Calculated properties

Within DFT-HSE06, Lu$_2$C$_2$N$_4$O (C2/c, monoclinic) (-1.5% biaxial strain in the (001) plane, other dimensions held) is found to have an average nearest-neighbour interatomic distance of 1.558 Å, a shortest bond length from N to its first coordination sphere of 1.217 Å and a longest N–X distance (X = first-shell neighbor) of 1.225 Å. Within DFT-PBEsol, In3GeBi (P21/m) (on the lattice of In3SnBi) is found to have an average nearest-neighbour interatomic distance of 3.076 Å and an avg. NN distance at the Ge site (12 neighbors) of 3.255 Å. HfNbGaC (Pm) (on the lattice of TaNbGaC) was studied in DFT-r2SCAN, where its average nearest-neighbour interatomic distance equals 2.326 Å and its avg. NN distance at the Hf site (3 neighbors) equals 2.221 Å. Within r²SCAN+D3(BJ), Cu$_4$Sb$_4$Se$_3$STe$_4$ (Pm, monoclinic) (-3% biaxial strain in the (001) plane, other dimensions held) is found to have an average nearest-neighbour interatomic distance of 2.637 Å, a shortest bond length from Te to its first coordination sphere of 2.573 Å and a longest Te–X distance (X = first-shell neighbor) of 2.595 Å. Within DFT-PBEsol, Fe$_2$YC$_2$ (I4/mmm, tetragonal) (on the lattice of LaFe2C2) is found to have an average nearest-neighbour interatomic distance of 2.131 Å and an avg. NN distance at the Y site (22 neighbors) of 3.128 Å. Within DFT-r2SCAN, Pd$_3$Sc$_2$Y (P4/mmm, tetragonal) (+1.6% biaxial strain in the (001) plane, other dimensions held) is found to have an average nearest-neighbour interatomic distance of 2.898 Å, a shortest bond length from Pd to its first coordination sphere of 2.848 Å and a longest Pd–X distance (X = first-shell neighbor) of 3.397 Å. MoLiPO (Pmma, orthorhombic) (+2.4% biaxial strain in the (100) plane, other dimensions held) was studied in DFT-r2SCAN, where its average nearest-neighbour interatomic distance equals 2.081 Å, its shortest bond length from P to its first coordination sphere equals 2.528 Å and its longest P–X distance (X = first-shell neighbor) equals 2.712 Å. Within DFT-r2SCAN, Sn4CSi3 (Amm2) (+1% biaxial strain in the (001) plane, other dimensions held) is found to have an average nearest-neighbour interatomic distance of 2.334 Å, a shortest bond length from C to its first coordination sphere of 2.257 Å and a longest C–X distance (X = first-shell neighbor) of 2.405 Å. Sc8In2AlGa (Imm2) (+4.5% biaxial strain in the (100) plane, other dimensions held) was studied in DFT-r2SCAN, where its average nearest-neighbour interatomic distance equals 2.994 Å, its shortest bond length from Al to its first coordination sphere equals 2.941 Å and its longest Al–X distance (X = first-shell neighbor) equals 3.407 Å. MgCoNi3O8 (R-3m) (+3% biaxial strain in the (11-20) plane, other dimensions held) was studied in DFT-r2SCAN, where its average nearest-neighbour interatomic distance equals 1.907 Å, its shortest bond length from Mg to its first coordination sphere equals 2.180 Å and its longest Mg–X distance (X = first-shell neighbor) equals 2.211 Å. In$_4$BAs$_3$Sb$_2$ (Cm, monoclinic) (on the lattice of Ga4BAs3Sb2) was studied in DFT-r2SCAN, where its average nearest-neighbour interatomic distance equals 2.338 Å and its avg. NN distance at the In site (4 neighbors) equals 2.544 Å. Within rVV10, Ti$_2$SSe$_3$ (Pmm2, orthorhombic) (on the lattice of V2SSe3) is found to have an average nearest-neighbour interatomic distance of 2.512 Å and an avg. NN distance at the Ti site (6 neighbors) of 2.524 Å. AgAlTiTe4 (I-4) (on the lattice of AgAlSnTe4) was studied in DFT-r2SCAN, where its average nearest-neighbour interatomic distance equals 2.661 Å and its avg. NN distance at the Ti site (4 neighbors) equals 2.634 Å. Within DFT-r2SCAN, Pt$_3$Si (C2/m, monoclinic) (+1.5% biaxial strain in the (001) plane, other dimensions held) is found to have an average nearest-neighbour interatomic distance of 2.394 Å, a shortest bond length from Pt to its first coordination sphere of 2.352 Å and a longest Pt–X distance (X = first-shell neighbor) of 3.181 Å. Within DFT-r2SCAN, CoMn$_5$ (P$\bar{6}$2m, hexagonal) (+4.5% shear strain between [0001] and [11-20]) is found to have an average nearest-neighbour interatomic distance of 2.372 Å, a shortest bond length from Co to its first coordination sphere of 2.376 Å and a longest Co–X distance (X = first-shell neighbor) of 2.466 Å. Within r²SCAN+D3(BJ), delta-GaSe (+1.5% shear strain between [1-100] and [11-20]) is found to have an average nearest-neighbour interatomic distance of 2.441 Å, a shortest bond length from Se to its first coordination sphere of 2.451 Å and a longest Se–X distance (X = first-shell neighbor) of 2.462 Å.